DFT results

DFT-PBEsol gives BaSrMnWO6 (space group F-43m, no. 216) a highest zone-centre vibration of the computed cell of 792.1 cm⁻¹ and a largest spin moment on one atom of 4.006 μB. DFT-PBEsol gives TiGeO4 (space group F-43m) a highest zone-centre vibration of the computed cell of 1028 cm⁻¹. PET-OMat-S (machine-learned potential) predicts that LiLaCoCu (space group C2, no. 5) has a highest zone-centre vibration of the computed cell of 309.3 cm⁻¹. DFT-HSE06 gives MnCd3Te4 (space group P-43m, no. 215) (remark: not the ground state) a highest zone-centre vibration of the computed cell of 180.2 cm⁻¹, a largest spin moment on one atom of 4.646 μB and an energy of mixing from CdTe and MnTe in the F-43m structure of -4.182 meV/atom. DFT-r2SCAN predicts that KSrBi (space group P4/nmm, no. 129) has a highest zone-centre vibration of the computed cell of 148.7 cm⁻¹. DFT-PBEsol gives MnAl2Te4 (space group I-42m, no. 121) (strained +2.25% in shear between [001] and [110]) a highest zone-centre vibration of the computed cell of 359.7 cm⁻¹, a largest spin moment on one atom of 4.201 μB, an energy relative to the unstrained cell of 0.900 meV/atom and a shear stress of 0.424 GPa. r2SCAN+rVV10 predicts that SnPbSeTe (space group P4/nmm, no. 129) has a highest zone-centre vibration of the computed cell of 122.9 cm⁻¹. PET-OMat-S (machine-learned potential) predicts that FeIr3 (space group P4/mmm, no. 123) (+2.25% (001) biaxial strain, out-of-plane dimension fixed) has a highest zone-centre vibration of the computed cell of 205.2 cm⁻¹, an energy relative to the unstrained cell of 24.45 meV/atom and a mean in-plane stress, positive in tension of 12.52 GPa. DFT-HSE06 gives CsRbCdZn2O4 (space group Cm, no. 8) a highest zone-centre vibration of the computed cell of 480.8 cm⁻¹. DFT-PBEsol gives KSePS (space group Cc, no. 9) (in the unit cell of KSeAsS) a highest zone-centre vibration of the computed cell of 539.3 cm⁻¹. DFT-PBEsol gives CsKMg2As2 (space group P4mm) a highest zone-centre vibration of the computed cell of 312.0 cm⁻¹. SevenNet-0 (machine-learned potential) predicts that AlGa3Te6 (space group P1, no. 1) has a highest zone-centre vibration of the computed cell of 296.6 cm⁻¹ and an energy of mixing from Al2Te3 and Ga2Te3 in the Imm2 structure of -2.925 meV/atom. SevenNet-l3i5 (machine-learned potential) gives Fe2Sb (space group P4/nmm, no. 129) a highest zone-centre vibration of the computed cell of 250.6 cm⁻¹. DFT-r2SCAN gives CuAgCdSnS2Se2 (space group P1) a highest zone-centre vibration of the computed cell of 322.7 cm⁻¹ and an energy of mixing from Ag2CdSnS2Se2 and Cu2CdSnS2Se2 in the C2 structure of -1.395 meV/atom. HSE06+D3(BJ) predicts that ScFBrI (space group R3m, no. 160) has a highest zone-centre vibration of the computed cell of 339.0 cm⁻¹. HISS predicts that LaAsO4 (lanthanum orthoarsenate) (space group I41/amd, no. 141) has a highest zone-centre vibration of the computed cell of 911.8 cm⁻¹. MACE-MPA-0 (machine-learned potential) gives K3NaS4O10 (space group Pm, no. 6) (remark: doubtful: it relaxed to a cell whose proportions differ from the given one's by over 8%) a highest zone-centre vibration of the computed cell of 1108 cm⁻¹ and an energy of mixing from K2S2O5 and Na2S2O5 in the P21/m structure of 2.898 meV/atom. DFT-HSE06 predicts that CsKPdI4 (space group Pmmm, no. 47) has a highest zone-centre vibration of the computed cell of 208.0 cm⁻¹. DFT-r2SCAN gives BaSrI4 (space group R-3m, no. 166) a highest zone-centre vibration of the computed cell of 94.16 cm⁻¹. PET-OMAD-S (machine-learned potential) gives Pd3Ag (space group C2/m, no. 12) a highest zone-centre vibration of the computed cell of 222.2 cm⁻¹. DFT (LDA) gives Cu2CdSiSSe3 (space group Cm) a highest zone-centre vibration of the computed cell of 463.7 cm⁻¹. DFT-PBEsol gives c-boron monoarsenide a highest zone-centre vibration of the computed cell of 729.5 cm⁻¹. PET-OMat-S (machine-learned potential) gives Cs2KNb3O9 (space group P3m1, no. 156) a highest zone-centre vibration of the computed cell of 810.9 cm⁻¹. DFT-HSE06 gives SrAlGaS4 (space group I222, no. 23) a highest zone-centre vibration of the computed cell of 478.7 cm⁻¹ and an energy of mixing from SrAl2S4 and SrGa2S4 in the I422 structure of 0.807 meV/atom. PET-OMAD-S (machine-learned potential) gives KGaSe3 (space group Cmc21) a highest zone-centre vibration of the computed cell of 223.1 cm⁻¹. DFT-r2SCAN predicts that AlGa3Sb3As (space group Pm, no. 6) has a highest zone-centre vibration of the computed cell of 335.0 cm⁻¹. DFT-HSE06 predicts that CsRb2K3TeS2Se3 (space group P1, no. 1) has a highest zone-centre vibration of the computed cell of 375.4 cm⁻¹ and an energy of mixing from Rb3K3TeS2Se3 and Cs3K3TeS2Se3 in the R3 structure of 1.618 meV/atom. DFT-HSE06 gives RbScZnCl6 (space group P312, no. 149) a highest zone-centre vibration of the computed cell of 321.5 cm⁻¹. PBE0-1/3 gives MgAlGaO4 (space group Cmc21, no. 36) a highest zone-centre vibration of the computed cell of 797.9 cm⁻¹ and an energy of mixing from MgAl2O4 and MgGa2O4 in the Cmcm structure of 6.024 meV/atom. MACE-MPA-0 (machine-learned potential) predicts that Pb2Sn2SeS2Te (space group Cm) has a highest zone-centre vibration of the computed cell of 177.4 cm⁻¹ and an energy of mixing from Pb2Sn2S3Te and Pb2Sn2Se3Te in the Cm structure of -0.308 meV/atom. DFT-r2SCAN gives Cd2ZnSe3 (space group Cm, no. 8) a highest zone-centre vibration of the computed cell of 219.3 cm⁻¹. DFT-r2SCAN predicts that ZrTi3Ag4In4 (space group P-43m, no. 215) has a highest zone-centre vibration of the computed cell of 213.8 cm⁻¹ and an energy of mixing from ZrAgIn and TiAgIn in the F-43m structure of 8.024 meV/atom.